* bare Ru(0001) slab, reaction C8H17S* + H2O → OctSH + OH* at a full inhibitor layer of 1-octanethiol (bound by OctSH → C8H17S* + ½ H2; 5.7 per nm²), cell footprint 1.57 nm²: r2SCAN+rVV10 H-S distance at the transition state (a bond that the reaction forms) 1.40 Å, O-H distance at the transition state (a bond that the reaction breaks) 1.66 Å, S-Ru distance at the transition state (a bond that the reaction breaks, shortest of 3) 2.38 Å, S-Ru distance at the transition state (a bond that the reaction breaks, longest of 3) 2.94 Å, lower bound on the transition state's imaginary frequency 107 cm-1, zero-point correction to the transition-state energy (relative to the separated reactants) -0.01 eV
* bare Cu(111) slab, bis(ethylcyclopentadienyl)ruthenium adsorbed on a full inhibitor layer of butylsilane (bound by SiH3(nBu) → SiC4H11* + ½ H2; 6.1 per nm²), cell footprint 1.48 nm²: rev-vdW-DF2//r2SCAN+rVV10 (remark: not checked against measurements) molecular adsorption energy (negative if bound) -0.44 eV
* a-HfO<sub>2</sub> with an OH site density of 6.7 sites/nm², reaction O-H* + Hf(NMe2)4 → O-Hf(NMe2)3* + HNMe2 (Hf(NMe2)4 = tetrakis(dimethylamido)hafnium) at a full inhibitor layer of 1,2-ethanedithiol (bound by ethanedithiol + OH* → C2H5S2* + H2O; 3.3 per nm²), less one molecule per cell,, cell footprint 1.19 nm², gas pressure set to 10 Pa: transition-state theory on optB88-vdW//r2SCAN+rVV10 (remark: not checked against measurements; from a constrained structure, not a true saddle; one patch of a glass that a learned potential made; with estimated vibrations) log10 of the reaction probability per collision (250 °C) 0.0
* bare TiN(100), reaction Si2Cl6 → SiCl3* + SiCl3* at a full inhibitor layer of butanethiol (bound by BuSH → C4H9S* + ½ H2; 5.6 per nm²), 1.78 nm² cell, gas at 10 Pa: transition-state theory on optB88-vdW//r2SCAN+rVV10 (remark: not checked against measurements; from a constrained structure, not a true saddle; the inhibitors move aside, over an unknown barrier; the reference layer relaxed to a lower form; with estimated vibrations) log10 of the rate constant of the reaction from the adsorbed state in s⁻¹ (400 °C) -35.4